r²SCAN+rVV10 predicts that the reaction CH3* + H* → CH4(g) (recombinative desorption) at an adatom and the nearest rest atom (N-CH3 and In-H) on otherwise H-capped (2×2) InN(0001) bearing adatoms of nitrogen (surface cell area 1.30 nm²) (remark: not checked against measurements; a structure isn't fully relaxed) has a reaction energy with products at infinite separation of 1.51 eV and a ΔE_des of the gaseous product of 0.27 eV.

r²SCAN molecular dynamics gives the recoil ejection of H from the surface of hydroxylated m-HfO2 (001) bearing 7.6 bridge-bonded OH groups per nm² (1.06 nm² slab at 0 K, outermost H with 1 bond to substrate O, launched at 6.641 eV along the outward normal, single run) a H kinetic energy perpendicular to the surface at 1.57 fs of 4.94 eV, a H kinetic energy perpendicular to the surface at 3.53 fs of 2.33 eV, a H kinetic energy perpendicular to the surface at 6.69 fs of 0.72 eV, a H kinetic energy perpendicular to the surface at 11.82 fs of 0.42 eV and a H kinetic energy perpendicular to the surface at 17.66 fs of 0.39 eV.

r²SCAN predicts that substitutional tungsten on the gallium site in beta-gallium oxide (octahedrally coordinated Ga site, +2 charge state, 1 unpaired electron) has a W self-force constant along the softest principal axis of 28.8 eV/Å², a middle eigenvalue of the on-site force-constant matrix of W of 34.8 eV/Å² and a W self-force constant along the stiffest principal axis of 42.5 eV/Å².

harmonic transition-state theory on optB88-vdW//rev-vdW-DF2 predicts that the surface reaction CHCHCHCHCCHCH* → CHCHCHCHC* + C2H2* on η2 CuAl(001) (Al/Cu termination, b < c < a setting) (remark: the same calculation in rev-vdW-DF2 missed its lab check on barriers; the surface itself rearranges; only an estimate, as no saddle converged) has a lg(k_fwd/s⁻¹) at 200 °C of -6.3, a lg(k_fwd/s⁻¹) at 300 °C of -2.9, a lg(k_fwd/s⁻¹) at 400 °C of -0.4 and a log10 of the reverse rate coefficient in s⁻¹ per surface site at 300 °C, for unit coverages of the reacting species of -1.4.

TASK predicts that the oxygen vacancy with an added hydrogen atom near the interface of amorphous Al2O3 deposited on β-Ga2O3(-201) (5.0 Å from interface 1 on the amorphous Al2O3 side) (remark: one site in one model; the passivant doesn't stay bonded at the defect; the same calculation in HSE06 missed its lab check) has an ε(+3/+1) − E_VBM(β-Ga2O3) of 2.23 eV.

DD-r²SCAN predicts that Te on O's site in alpha-Al2O3 in R-3c (in its lowest form at each charge) (remark: not checked against measurements) has a relaxation volume of the defect with charge 0 of 27.8 Å3, a rate of change of formation energy with (001) in-plane biaxial tensile strain at charge 0 of -764 meV/%, a lowest slope of formation energy vs. tensile strain among defect orientations, uniaxial stress along [100], charge 0 of -295 meV/% and a dE_f/dε for uniaxial stress ∥ [100] (ε > 0 in tension, q = 0, max. over orientations) of -257 meV/%.

r²SCAN predicts that the gallium-titanium pair (Ga_Al–Ti_Al) in wurtzite aluminum nitride (charge state +1) has a Bader charge on a single N atom at 1.2 Å from the defect centre of -1.96 e, a Bader charge on a single N atom at 2.1 Å from the defect centre of -2.14 e, an average Bader charge of 2 N atoms 2.5 Å from the defect center of -2.20 e, an average Bader charge of 2 N atoms 3.0 Å from the defect center of -2.14 e, a Bader charge on a single N atom at 3.3 Å from the defect centre of -2.20 e and a Bader charge on a single Al atom at 3.9 Å from the defect centre of 2.41 e.

ωB97X-D3(BJ) gives the formation of PtH(PH2)Cl2(CO)2 from PtCl2(CO)2 and PH3 by gas-phase oxidative addition a first reactant's Hirshfeld charge on platinum of 0.33 e, a reacting P-H bond distance in reactant 2 of 1.42 Å, a P–H Mayer bond order in the second reactant (reacting bond) of 0.98 and a Hirshfeld charge of the phosphorus atom in the second reactant of 0.02 e.